Relaxed structures from a DFT study of an adlayer of MeCp on Al-terminated D023-ZrAl3(110)

They can include metastable forms and reference structures, such as a clean host or a free molecule. Learned potentials proposed many of the starting structures, and made any amorphous part.

A slab (Al66C18H21Zr18), relaxed in rev-vdW-DF2 with the first 48 atoms held:
123
Lattice="12.1265 0 0 -0.2084 12.1247 0 0 0 27.5" pbc="T T F"
Al 6.063 0 6
Al 0.993 1.01 6
Al 8.05 2.021 6
Al 2.979 3.031 6
Al 10.036 4.042 6
Al 4.966 5.052 6
Al -0.104 6.062 6
Al 6.952 7.073 6
Al 1.882 8.083 6
Al 8.938 9.094 6
Al 3.869 10.104 6
Al 10.925 11.114 6
Al 3.529 0.505 7.417
Zr 10.662 1.439 7.417
Zr 5.437 2.602 7.417
Al 0.444 3.537 7.417
Al 7.502 4.546 7.417
Zr 2.508 5.481 7.417
Zr 9.41 6.644 7.417
Al 4.416 7.579 7.417
Al 11.474 8.588 7.417
Zr 6.481 9.523 7.417
Zr 1.256 10.685 7.417
Al 8.389 11.62 7.417
Al 6.063 0 8.834
Al 0.993 1.01 8.834
Al 8.05 2.021 8.834
Al 2.979 3.031 8.834
Al 10.036 4.042 8.834
Al 4.966 5.052 8.834
Al -0.104 6.062 8.834
Al 6.952 7.073 8.834
Al 1.882 8.083 8.834
Al 8.938 9.094 8.834
Al 3.869 10.104 8.834
Al 10.925 11.114 8.834
Zr 3.451 0.581 10.25
Al 10.584 1.516 10.25
Al 5.515 2.525 10.25
Zr 0.522 3.46 10.25
Zr 7.423 4.623 10.25
Al 2.43 5.558 10.25
Al 9.488 6.567 10.25
Zr 4.495 7.502 10.25
Zr 11.396 8.665 10.25
Al 6.403 9.599 10.25
Al 1.334 10.608 10.25
Zr 8.467 11.543 10.25
Al 6.055 -0.001 11.577
Al 8.051 2.023 11.571
Al 10.039 4.042 11.572
Al -0.104 6.069 11.578
Al 1.883 8.084 11.589
Al 3.869 10.101 11.588
Al 1.002 1.02 11.702
Al 2.972 3.023 11.705
Al 4.971 5.061 11.702
Al 6.942 7.066 11.707
Al 8.945 9.101 11.707
Al 10.92 11.107 11.706
Zr 10.655 1.448 13.04
Zr 5.446 2.594 13.041
Zr 2.503 5.491 13.048
Zr 9.419 6.638 13.034
Zr 6.475 9.526 13.048
Zr 1.265 10.684 13.04
Al 3.453 0.584 13.343
Al 0.54 3.444 13.426
Al 7.402 4.644 13.428
Al 4.497 7.501 13.36
Al 11.384 8.681 13.368
Al 8.504 11.506 13.476
Al 6.073 0.005 14.21
Al 8.058 2.011 14.197
Al 10.031 4.04 14.201
Al 12.015 6.067 14.211
Al 1.877 8.09 14.232
Al 3.87 10.106 14.234
Al 0.983 0.983 14.597
Al 3.014 3.054 14.6
Al 4.928 5.022 14.604
Al 6.97 7.099 14.614
Al 8.92 9.037 14.64
Al 10.975 11.144 14.63
H 11.306 8.759 16.602
C 1.637 1.286 16.711
C 2.725 2.268 16.707
C 5.244 5.985 16.736
C 6.484 6.758 16.725
C 10.531 9.512 16.737
H 6.414 10.368 16.667
H 3.772 1.976 16.814
H 4.248 6.428 16.762
H 1.829 0.222 16.876
H 7.556 2.522 16.863
H 11.382 4.795 16.858
C 9.135 9.263 16.884
C 10.74 10.916 16.859
H 6.479 7.818 16.995
C 0.47 1.983 17.145
C 2.157 3.501 17.13
C 5.583 4.656 17.073
C 7.523 5.838 17.109
H 8.726 8.279 17.114
H 11.714 11.353 17.081
H 4.884 3.835 17.218
H 2.69 4.445 17.247
H 8.584 6.079 17.188
C 8.494 10.52 17.216
C 9.464 11.507 17.186
H 9.489 0.447 17.338
H 11.605 1.546 17.258
C 6.99 4.564 17.279
C 0.775 3.337 17.355
C 7.043 10.69 17.517
C 7.727 3.309 17.622
H 8.811 3.484 17.685
C 11.939 4.417 17.737
H 6.802 11.742 17.732
H 0.332 5.275 18.186
H 6.742 10.088 18.392
H 11.193 4.052 18.46
H 7.39 2.895 18.587

A slab (Al66C18H21Zr18), relaxed in rev-vdW-DF2 with the first 48 atoms held:
123
Lattice="12.1265 0 0 -0.2084 12.1247 0 0 0 27.5" pbc="T T F"
Al 6.063 0 6
Al 0.993 1.01 6
Al 8.05 2.021 6
Al 2.979 3.031 6
Al 10.036 4.042 6
Al 4.966 5.052 6
Al -0.104 6.062 6
Al 6.952 7.073 6
Al 1.882 8.083 6
Al 8.938 9.094 6
Al 3.869 10.104 6
Al 10.925 11.114 6
Al 3.529 0.505 7.417
Zr 10.662 1.439 7.417
Zr 5.437 2.602 7.417
Al 0.444 3.537 7.417
Al 7.502 4.546 7.417
Zr 2.508 5.481 7.417
Zr 9.41 6.644 7.417
Al 4.416 7.579 7.417
Al 11.474 8.588 7.417
Zr 6.481 9.523 7.417
Zr 1.256 10.685 7.417
Al 8.389 11.62 7.417
Al 6.063 0 8.834
Al 0.993 1.01 8.834
Al 8.05 2.021 8.834
Al 2.979 3.031 8.834
Al 10.036 4.042 8.834
Al 4.966 5.052 8.834
Al -0.104 6.062 8.834
Al 6.952 7.073 8.834
Al 1.882 8.083 8.834
Al 8.938 9.094 8.834
Al 3.869 10.104 8.834
Al 10.925 11.114 8.834
Zr 3.451 0.581 10.25
Al 10.584 1.516 10.25
Al 5.515 2.525 10.25
Zr 0.522 3.46 10.25
Zr 7.423 4.623 10.25
Al 2.43 5.558 10.25
Al 9.488 6.567 10.25
Zr 4.495 7.502 10.25
Zr 11.396 8.665 10.25
Al 6.403 9.599 10.25
Al 1.334 10.608 10.25
Zr 8.467 11.543 10.25
Al 6.062 -0.001 11.592
Al 8.049 2.012 11.582
Al 10.037 4.043 11.568
Al -0.103 6.063 11.574
Al 1.889 8.083 11.568
Al 3.869 10.104 11.581
Al 1.002 1.017 11.702
Al 2.972 3.023 11.706
Al 4.973 5.058 11.709
Al 6.945 7.066 11.71
Al 8.944 9.104 11.705
Al 10.915 11.108 11.704
Zr 10.653 1.449 13.041
Zr 5.442 2.593 13.04
Zr 2.506 5.49 13.045
Zr 9.419 6.638 13.037
Zr 6.477 9.528 13.048
Zr 1.263 10.68 13.046
Al 3.449 0.584 13.349
Al 8.464 11.547 13.339
Al 0.546 3.44 13.43
Al 7.39 4.657 13.449
Al 4.517 7.482 13.398
Al 11.371 8.689 13.432
Al 6.064 0.005 14.241
Al 8.05 2.034 14.219
Al 10.028 4.049 14.191
Al 12.019 6.061 14.203
Al 1.876 8.082 14.192
Al 3.869 10.107 14.216
Al 0.967 0.973 14.6
Al 3.012 3.043 14.61
Al 4.929 5.011 14.648
Al 8.907 9.083 14.606
Al 10.941 11.157 14.6
Al 6.987 7.116 14.653
C 1.852 1.283 16.727
C 2.698 2.476 16.717
H 4.488 8.409 16.689
C 9.183 9.746 16.717
C 10.105 10.884 16.704
H 2.246 0.266 16.78
H 3.339 7.048 16.8
H 9.765 11.918 16.777
H 10.672 3.812 16.891
C 5.312 5.058 16.91
C 5.414 6.478 16.929
C 6.806 6.808 16.873
H 0.674 7.546 16.864
H 8.112 9.882 16.887
H 3.764 2.408 16.951
H 6.897 3.458 17.003
C 6.649 4.518 17.002
H 8.632 5.478 16.975
C 7.546 5.566 16.989
C 0.551 1.7 17.093
C 1.848 3.564 17.117
C 11.368 10.387 17.124
H 11.811 1.054 17.225
H 4.403 4.528 17.194
H 2.153 4.608 17.201
C 4.3 7.436 17.171
H 7.178 7.789 17.174
C 9.943 8.62 17.161
H 0.153 10.972 17.242
C 0.543 3.105 17.3
H 9.557 7.609 17.288
C 11.278 8.998 17.362
C 11.467 3.921 17.652
H 11.714 4.989 17.727
C 0.287 8.101 17.74
H 1.127 8.675 18.159
H 4.194 7.619 18.255
H -0.022 7.354 18.487
H 11.03 3.602 18.613

A slab (Al66C18H21Zr18), relaxed in rev-vdW-DF2 with the first 48 atoms held:
123
Lattice="12.1265 0 0 -0.2084 12.1247 0 0 0 27.5" pbc="T T F"
Al 6.063 0 6
Al 0.993 1.01 6
Al 8.05 2.021 6
Al 2.979 3.031 6
Al 10.036 4.042 6
Al 4.966 5.052 6
Al -0.104 6.062 6
Al 6.952 7.073 6
Al 1.882 8.083 6
Al 8.938 9.094 6
Al 3.869 10.104 6
Al 10.925 11.114 6
Al 3.529 0.505 7.417
Zr 10.662 1.439 7.417
Zr 5.437 2.602 7.417
Al 0.444 3.537 7.417
Al 7.502 4.546 7.417
Zr 2.508 5.481 7.417
Zr 9.41 6.644 7.417
Al 4.416 7.579 7.417
Al 11.474 8.588 7.417
Zr 6.481 9.523 7.417
Zr 1.256 10.685 7.417
Al 8.389 11.62 7.417
Al 6.063 0 8.834
Al 0.993 1.01 8.834
Al 8.05 2.021 8.834
Al 2.979 3.031 8.834
Al 10.036 4.042 8.834
Al 4.966 5.052 8.834
Al -0.104 6.062 8.834
Al 6.952 7.073 8.834
Al 1.882 8.083 8.834
Al 8.938 9.094 8.834
Al 3.869 10.104 8.834
Al 10.925 11.114 8.834
Zr 3.451 0.581 10.25
Al 10.584 1.516 10.25
Al 5.515 2.525 10.25
Zr 0.522 3.46 10.25
Zr 7.423 4.623 10.25
Al 2.43 5.558 10.25
Al 9.488 6.567 10.25
Zr 4.495 7.502 10.25
Zr 11.396 8.665 10.25
Al 6.403 9.599 10.25
Al 1.334 10.608 10.25
Zr 8.467 11.543 10.25
Al 6.069 0 11.569
Al 8.049 2.028 11.578
Al 10.037 4.043 11.587
Al -0.104 6.06 11.59
Al 1.869 8.082 11.586
Al 3.868 10.103 11.569
Al 0.995 1.017 11.704
Al 2.967 3.027 11.702
Al 4.973 5.056 11.701
Al 6.946 7.064 11.712
Al 8.944 9.101 11.703
Al 10.915 11.104 11.708
Zr 10.651 1.449 13.038
Zr 5.44 2.589 13.025
Zr 2.507 5.489 13.042
Zr 9.42 6.643 13.046
Zr 6.468 9.529 13.048
Zr 1.259 10.677 13.047
Al 0.521 3.461 13.348
Al 7.424 4.626 13.339
Al 11.398 8.67 13.36
Al 8.476 11.531 13.415
Al 3.406 0.617 13.472
Al 4.539 7.459 13.495
Al 6.044 0.003 14.195
Al 8.036 2.021 14.214
Al 10.034 4.042 14.228
Al -0.094 6.063 14.237
Al 1.897 8.082 14.228
Al 3.868 10.101 14.193
Al 0.936 0.994 14.627
Al 2.977 3.082 14.613
Al 4.977 4.976 14.61
Al 8.915 9.07 14.595
Al 10.948 11.144 14.608
Al 7.012 7.086 14.65
H 7.586 4.761 16.521
H 0.363 3.108 16.578
C 1.237 2.471 16.709
C 6.73 5.411 16.696
C 9.682 9.452 16.725
C 10.603 10.594 16.721
H 2.594 10.708 16.729
C 2.596 2.926 16.782
C 5.373 4.992 16.802
H 10.015 8.418 16.836
H 5.204 9.339 16.767
H 6.782 0.142 16.859
C 1.236 1.074 16.941
C 6.777 6.814 16.921
H 2.842 3.965 17.003
H 5.089 3.952 16.961
H 11.664 10.464 16.958
H 0.349 0.48 17.148
C 8.409 9.958 17.087
C 9.821 11.73 17.113
H 10.393 0.63 17.201
C 2.583 0.662 17.247
C 3.394 1.782 17.162
C 4.605 6.15 17.195
H 7.7 7.343 17.158
H 7.495 9.379 17.185
H 4.475 1.782 17.305
C 5.44 7.252 17.27
C 8.488 11.355 17.293
H 3.527 6.173 17.352
C 5.021 8.643 17.608
C 2.788 11.394 17.576
C 7.551 0.122 17.655
H 7.883 1.158 17.817
H 3.947 8.677 17.84
H 3.86 11.343 17.813
H 2.228 10.999 18.441
H 5.566 9.037 18.483
H 6.84 11.901 18.573

A slab (Al66C18H21Zr18), relaxed in rev-vdW-DF2 with the first 48 atoms held:
123
Lattice="12.1265 0 0 -0.2084 12.1247 0 0 0 27.5" pbc="T T F"
Al 6.063 0 6
Al 0.993 1.01 6
Al 8.05 2.021 6
Al 2.979 3.031 6
Al 10.036 4.042 6
Al 4.966 5.052 6
Al -0.104 6.062 6
Al 6.952 7.073 6
Al 1.882 8.083 6
Al 8.938 9.094 6
Al 3.869 10.104 6
Al 10.925 11.114 6
Al 3.529 0.505 7.417
Zr 10.662 1.439 7.417
Zr 5.437 2.602 7.417
Al 0.444 3.537 7.417
Al 7.502 4.546 7.417
Zr 2.508 5.481 7.417
Zr 9.41 6.644 7.417
Al 4.416 7.579 7.417
Al 11.474 8.588 7.417
Zr 6.481 9.523 7.417
Zr 1.256 10.685 7.417
Al 8.389 11.62 7.417
Al 6.063 0 8.834
Al 0.993 1.01 8.834
Al 8.05 2.021 8.834
Al 2.979 3.031 8.834
Al 10.036 4.042 8.834
Al 4.966 5.052 8.834
Al -0.104 6.062 8.834
Al 6.952 7.073 8.834
Al 1.882 8.083 8.834
Al 8.938 9.094 8.834
Al 3.869 10.104 8.834
Al 10.925 11.114 8.834
Zr 3.451 0.581 10.25
Al 10.584 1.516 10.25
Al 5.515 2.525 10.25
Zr 0.522 3.46 10.25
Zr 7.423 4.623 10.25
Al 2.43 5.558 10.25
Al 9.488 6.567 10.25
Zr 4.495 7.502 10.25
Zr 11.396 8.665 10.25
Al 6.403 9.599 10.25
Al 1.334 10.608 10.25
Zr 8.467 11.543 10.25
Al 6.065 0.001 11.573
Al 8.05 2.027 11.568
Al 10.037 4.043 11.58
Al -0.105 6.062 11.592
Al 1.873 8.082 11.582
Al 3.869 10.105 11.568
Al 0.999 1.019 11.702
Al 2.971 3.024 11.706
Al 4.972 5.06 11.709
Al 6.946 7.065 11.71
Al 8.949 9.1 11.705
Al 10.918 11.105 11.704
Zr 10.656 1.448 13.045
Zr 5.446 2.6 13.043
Zr 2.499 5.486 13.041
Zr 9.415 6.641 13.049
Zr 6.474 9.532 13.036
Zr 1.265 10.677 13.042
Al 0.526 3.458 13.35
Al 11.398 8.664 13.344
Al 3.429 0.606 13.431
Al 7.404 4.645 13.397
Al 8.49 11.521 13.426
Al 4.529 7.468 13.451
Al 8.048 2.015 14.191
Al 10.04 4.042 14.215
Al -0.099 6.064 14.241
Al 1.894 8.083 14.22
Al 3.875 10.096 14.191
Al 5.851 12.122 14.202
Al 0.954 0.984 14.602
Al 2.991 3.064 14.612
Al 4.93 5.011 14.649
Al 8.925 9.065 14.605
Al 10.963 11.136 14.6
Al 6.994 7.11 14.653
C 1.253 1.908 16.73
C 2.455 2.741 16.72
H 8.412 4.734 16.729
C 9.568 9.373 16.719
C 10.683 10.323 16.709
H 0.239 2.309 16.769
H 7.114 3.507 16.751
H 11.724 10.007 16.796
H 7.492 0.818 16.858
C 5.01 5.364 16.901
C 6.424 5.541 16.929
C 6.681 6.946 16.882
H 9.73 8.306 16.894
H 3.517 10.688 16.893
H 2.398 3.805 16.965
C 4.402 6.673 17.001
H 3.331 6.867 16.999
C 5.404 7.623 16.995
H 5.261 8.702 16.984
C 1.656 0.601 17.086
C 3.535 1.877 17.116
C 10.152 11.574 17.126
H 10.922 0.376 17.242
H 4.582 2.171 17.198
H 4.53 4.429 17.189
C 7.436 4.475 17.168
H 7.643 7.368 17.18
C 8.422 10.105 17.157
H 0.791 11.868 17.222
C 3.063 0.578 17.295
H 7.419 9.696 17.278
C 8.766 11.45 17.36
C 3.653 11.488 17.645
C 8.047 0.436 17.737
H 4.727 11.716 17.7
H 8.597 1.285 18.17
H 7.584 4.339 18.254
H 7.3 0.103 18.473
H 3.342 11.065 18.615

A slab (Al66C24H28Zr18), relaxed in rev-vdW-DF2 with the first 48 atoms held:
136
Lattice="12.1265 0 0 -0.2084 12.1247 0 0 0 27.5" pbc="T T F"
Al 6.063 0 6
Al 0.993 1.01 6
Al 8.05 2.021 6
Al 2.979 3.031 6
Al 10.036 4.042 6
Al 4.966 5.052 6
Al -0.104 6.062 6
Al 6.952 7.073 6
Al 1.882 8.083 6
Al 8.938 9.094 6
Al 3.869 10.104 6
Al 10.925 11.114 6
Al 3.529 0.505 7.417
Zr 10.662 1.439 7.417
Zr 5.437 2.602 7.417
Al 0.444 3.537 7.417
Al 7.502 4.546 7.417
Zr 2.508 5.481 7.417
Zr 9.41 6.644 7.417
Al 4.416 7.579 7.417
Al 11.474 8.588 7.417
Zr 6.481 9.523 7.417
Zr 1.256 10.685 7.417
Al 8.389 11.62 7.417
Al 6.063 0 8.834
Al 0.993 1.01 8.834
Al 8.05 2.021 8.834
Al 2.979 3.031 8.834
Al 10.036 4.042 8.834
Al 4.966 5.052 8.834
Al -0.104 6.062 8.834
Al 6.952 7.073 8.834
Al 1.882 8.083 8.834
Al 8.938 9.094 8.834
Al 3.869 10.104 8.834
Al 10.925 11.114 8.834
Zr 3.451 0.581 10.25
Al 10.584 1.516 10.25
Al 5.515 2.525 10.25
Zr 0.522 3.46 10.25
Zr 7.423 4.623 10.25
Al 2.43 5.558 10.25
Al 9.488 6.567 10.25
Zr 4.495 7.502 10.25
Zr 11.396 8.665 10.25
Al 6.403 9.599 10.25
Al 1.334 10.608 10.25
Zr 8.467 11.543 10.25
Al 8.049 2.025 11.565
Al 10.036 4.043 11.565
Al 12.02 6.059 11.57
Al 1.895 8.088 11.608
Al 3.868 10.093 11.641
Al 5.855 12.123 11.576
Al 1.001 1.02 11.697
Al 2.972 3.025 11.701
Al 4.973 5.063 11.703
Al 6.94 7.066 11.707
Al 8.94 9.102 11.703
Al 10.921 11.11 11.699
Zr 10.651 1.451 13.025
Zr 5.44 2.597 13.04
Zr 2.501 5.491 13.03
Zr 9.416 6.643 13.031
Zr 6.474 9.526 13.04
Zr 1.259 10.691 13.019
Al 4.47 7.531 13.315
Al 3.449 0.573 13.381
Al 0.532 3.454 13.394
Al 7.401 4.644 13.403
Al 11.384 8.69 13.385
Al 8.498 11.513 13.458
Al 6.067 -0.001 14.205
Al 8.05 2.01 14.189
Al 10.033 4.044 14.188
Al 12.019 6.07 14.195
Al 1.838 8.116 14.341
Al 3.842 10.106 14.436
Al 0.971 0.999 14.578
Al 3.007 3.075 14.594
Al 4.918 5.04 14.605
Al 6.966 7.098 14.604
Al 8.897 9.054 14.636
Al 10.98 11.153 14.614
H 3.126 7.137 16.176
C 2.848 8.153 16.448
H 4.866 9.123 16.544
H 11.217 8.786 16.557
C 3.784 9.271 16.555
H 6.426 10.738 16.628
C 1.506 1.44 16.688
C 2.653 2.357 16.701
C 6.542 6.596 16.729
C 10.47 9.559 16.711
H 3.68 2.012 16.821
C 5.384 5.69 16.765
C 10.724 10.959 16.828
H 1.634 0.37 16.873
H 11.531 5.148 16.897
C 9.073 9.351 16.891
C 7.68 5.786 17.05
H 4.38 6.037 17.005
H 6.443 7.64 17.043
H 11.714 11.369 17.023
C 0.383 2.202 17.128
H 7.81 2.369 17.065
C 2.159 3.614 17.138
C 5.881 4.404 17.086
H 8.713 6.136 17.087
H 8.634 8.381 17.129
C 1.678 8.514 17.143
H 4.281 12.078 17.109
H 11.492 1.82 17.221
H 5.279 3.503 17.204
H 9.205 3.458 17.249
C 7.287 4.455 17.228
C 8.482 10.625 17.233
C 9.477 11.584 17.184
H 9.538 0.526 17.347
H 2.755 4.516 17.276
H 0.805 7.873 17.265
C 0.768 3.531 17.362
C 3.143 10.258 17.377
C 7.045 10.848 17.54
C 8.164 3.289 17.561
C 1.85 9.81 17.675
C 12.012 4.667 17.772
C 3.782 11.5 17.907
H 6.876 11.859 17.938
H 0.459 5.444 18.299
H 6.668 10.12 18.279
H 1.116 10.355 18.268
H 3.26 0.026 18.404
H 11.204 4.329 18.439
H 8.168 3.088 18.647
H 4.557 11.247 18.647

A slab (Al66C24H28Zr18), relaxed in rev-vdW-DF2 with the first 48 atoms held:
136
Lattice="12.1265 0 0 -0.2084 12.1247 0 0 0 27.5" pbc="T T F"
Al 6.063 0 6
Al 0.993 1.01 6
Al 8.05 2.021 6
Al 2.979 3.031 6
Al 10.036 4.042 6
Al 4.966 5.052 6
Al -0.104 6.062 6
Al 6.952 7.073 6
Al 1.882 8.083 6
Al 8.938 9.094 6
Al 3.869 10.104 6
Al 10.925 11.114 6
Al 3.529 0.505 7.417
Zr 10.662 1.439 7.417
Zr 5.437 2.602 7.417
Al 0.444 3.537 7.417
Al 7.502 4.546 7.417
Zr 2.508 5.481 7.417
Zr 9.41 6.644 7.417
Al 4.416 7.579 7.417
Al 11.474 8.588 7.417
Zr 6.481 9.523 7.417
Zr 1.256 10.685 7.417
Al 8.389 11.62 7.417
Al 6.063 0 8.834
Al 0.993 1.01 8.834
Al 8.05 2.021 8.834
Al 2.979 3.031 8.834
Al 10.036 4.042 8.834
Al 4.966 5.052 8.834
Al -0.104 6.062 8.834
Al 6.952 7.073 8.834
Al 1.882 8.083 8.834
Al 8.938 9.094 8.834
Al 3.869 10.104 8.834
Al 10.925 11.114 8.834
Zr 3.451 0.581 10.25
Al 10.584 1.516 10.25
Al 5.515 2.525 10.25
Zr 0.522 3.46 10.25
Zr 7.423 4.623 10.25
Al 2.43 5.558 10.25
Al 9.488 6.567 10.25
Zr 4.495 7.502 10.25
Zr 11.396 8.665 10.25
Al 6.403 9.599 10.25
Al 1.334 10.608 10.25
Zr 8.467 11.543 10.25
Al 8.05 2.021 11.562
Al 10.034 4.041 11.569
Al 12.021 6.06 11.568
Al 1.895 8.089 11.62
Al 3.864 10.095 11.633
Al 5.853 12.122 11.579
Al 1.001 1.016 11.704
Al 2.972 3.023 11.695
Al 4.971 5.062 11.694
Al 6.94 7.061 11.707
Al 8.939 9.101 11.699
Al 10.918 11.11 11.708
Zr 10.652 1.454 13.032
Zr 5.444 2.596 13.027
Zr 2.499 5.485 13.028
Zr 9.419 6.647 13.032
Zr 6.468 9.522 13.03
Zr 1.254 10.688 13.035
Al 4.474 7.517 13.322
Al 3.459 0.561 13.36
Al 0.543 3.442 13.424
Al 7.409 4.645 13.387
Al 11.378 8.699 13.426
Al 8.482 11.529 13.424
Al 8.043 2.026 14.185
Al 10.044 4.045 14.194
Al -0.103 6.068 14.19
Al 5.867 12.118 14.213
Al 1.849 8.108 14.368
Al 3.852 10.089 14.411
Al 0.986 0.982 14.605
Al 3.032 3.071 14.58
Al 4.932 5.04 14.567
Al 6.977 7.086 14.617
Al 8.875 9.079 14.608
Al 10.948 11.18 14.652
H 2.882 7.058 16.329
H 4.867 8.851 16.436
H 9.614 6.553 16.504
C 2.732 8.127 16.483
C 3.813 9.109 16.544
C 1.603 1.369 16.694
H 3.83 1.739 16.659
H 9.5 1.68 16.656
C 2.83 2.168 16.662
C 5.429 5.694 16.706
H 11.076 8.945 16.683
C 6.626 6.557 16.753
C 8.898 9.46 16.827
C 10.301 9.702 16.765
H 1.645 0.293 16.887
H -0.038 5.301 16.944
H 4.433 6.083 16.916
C 10.51 11.108 16.905
H 5.237 3.487 17.03
C 5.865 4.373 16.976
H 8.465 8.487 17.041
H 4.689 11.857 16.952
C 2.483 3.468 17.101
C 7.726 5.699 17.111
H 6.541 7.581 17.133
C 8.263 10.717 17.109
C 0.576 2.24 17.182
H 3.167 4.303 17.239
C 7.259 4.383 17.165
C 1.64 8.677 17.2
H 7.189 10.867 17.222
H 11.474 11.548 17.165
C 9.222 11.712 17.177
H 11.659 1.962 17.318
H 7.883 3.509 17.345
C 3.343 10.203 17.326
C 1.098 3.52 17.389
C 9.137 6.087 17.386
H 0.691 8.17 17.367
C 9.174 1.023 17.485
H 9.725 5.197 17.643
H 8.1 1.194 17.652
C 1.998 9.95 17.669
C 0.367 4.749 17.815
C 4.178 11.352 17.793
H 9.211 6.798 18.226
H 1.361 10.615 18.253
H 3.578 12.098 18.331
H 9.711 1.348 18.392
H 1.031 5.441 18.355
H 11.646 4.506 18.473
H 4.97 10.999 18.476

A slab (Al66C24H28Zr18), relaxed in rev-vdW-DF2 with the first 48 atoms held:
136
Lattice="12.1265 0 0 -0.2084 12.1247 0 0 0 27.5" pbc="T T F"
Al 6.063 0 6
Al 0.993 1.01 6
Al 8.05 2.021 6
Al 2.979 3.031 6
Al 10.036 4.042 6
Al 4.966 5.052 6
Al -0.104 6.062 6
Al 6.952 7.073 6
Al 1.882 8.083 6
Al 8.938 9.094 6
Al 3.869 10.104 6
Al 10.925 11.114 6
Al 3.529 0.505 7.417
Zr 10.662 1.439 7.417
Zr 5.437 2.602 7.417
Al 0.444 3.537 7.417
Al 7.502 4.546 7.417
Zr 2.508 5.481 7.417
Zr 9.41 6.644 7.417
Al 4.416 7.579 7.417
Al 11.474 8.588 7.417
Zr 6.481 9.523 7.417
Zr 1.256 10.685 7.417
Al 8.389 11.62 7.417
Al 6.063 0 8.834
Al 0.993 1.01 8.834
Al 8.05 2.021 8.834
Al 2.979 3.031 8.834
Al 10.036 4.042 8.834
Al 4.966 5.052 8.834
Al -0.104 6.062 8.834
Al 6.952 7.073 8.834
Al 1.882 8.083 8.834
Al 8.938 9.094 8.834
Al 3.869 10.104 8.834
Al 10.925 11.114 8.834
Zr 3.451 0.581 10.25
Al 10.584 1.516 10.25
Al 5.515 2.525 10.25
Zr 0.522 3.46 10.25
Zr 7.423 4.623 10.25
Al 2.43 5.558 10.25
Al 9.488 6.567 10.25
Zr 4.495 7.502 10.25
Zr 11.396 8.665 10.25
Al 6.403 9.599 10.25
Al 1.334 10.608 10.25
Zr 8.467 11.543 10.25
Al 8.051 2.02 11.564
Al 10.031 4.04 11.569
Al -0.101 6.072 11.615
Al 1.871 8.079 11.64
Al 3.867 10.104 11.567
Al 5.861 12.122 11.573
Al 1.004 1.014 11.703
Al 2.975 3.028 11.698
Al 4.974 5.059 11.697
Al 6.947 7.064 11.703
Al 8.949 9.105 11.713
Al 10.921 11.106 11.697
Zr 10.665 1.445 13.035
Zr 5.451 2.586 13.016
Zr 2.512 5.482 13.031
Zr 9.422 6.642 13.034
Zr 6.47 9.519 13.041
Zr 1.261 10.676 13.03
Al 11.409 8.652 13.333
Al 3.428 0.602 13.436
Al 0.551 3.447 13.405
Al 7.428 4.623 13.366
Al 4.491 7.486 13.407
Al 8.48 11.524 13.38
Al 8.05 2.012 14.19
Al 10.047 4.043 14.192
Al 3.862 10.1 14.188
Al 5.843 12.123 14.203
Al -0.079 6.036 14.357
Al 1.876 8.06 14.431
Al 0.977 0.954 14.636
Al 3.022 3.07 14.611
Al 4.963 5.002 14.575
Al 7.006 7.076 14.594
Al 8.898 9.075 14.641
Al 10.953 11.132 14.573
H 11.038 7.462 16.22
C -0.079 7.134 16.461
H 6.239 9.676 16.529
H 0.691 3.181 16.649
C 1.077 8.018 16.569
H 0.981 9.105 16.584
H 2.658 10.588 16.586
C 5.449 5.421 16.685
C 6.369 6.565 16.698
C 10.426 10.64 16.699
C 1.499 2.459 16.751
C 2.893 2.768 16.82
H 9.208 3.365 16.848
C 9.293 9.692 16.795
H 10.631 0.754 16.914
C 1.358 1.053 16.917
H 4.386 5.55 16.907
H 6.023 7.583 16.864
C 9.882 11.934 16.936
H 3.269 3.769 17.028
H 3.946 8.331 17.014
H 11.444 10.341 16.96
C 3.579 1.543 17.138
C 6.214 4.293 17.102
C 0.267 5.915 17.079
C 7.631 6.065 17.112
C 8.139 10.47 17.143
C 8.501 11.823 17.147
C 2.663 0.51 17.206
H 0.426 0.554 17.176
H 5.833 3.277 17.195
H 11.73 5.056 17.182
H 8.541 6.654 17.229
H 9.446 8.681 17.185
H 8.023 0.53 17.308
H 4.656 1.432 17.263
C 7.546 4.673 17.325
C 2.067 7.311 17.329
C 6.771 9.971 17.455
C 2.736 11.206 17.502
C 1.586 6.021 17.58
C 8.675 3.776 17.728
C 3.347 7.893 17.833
H 6.175 10.761 17.933
H 3.749 11.073 17.906
H 2.121 5.242 18.121
H 6.8 9.103 18.131
H 2.017 10.795 18.23
H 8.314 2.918 18.315
H 9.416 4.316 18.336
H 3.959 7.142 18.349
H 3.147 8.706 18.548
